## LaSCl (P4/nmm)
r2SCAN+rVV10 results
mean Bader charge (La): 2.01 e
mean Bader charge (S): -1.22 e
mean Bader charge (Cl): -0.78 e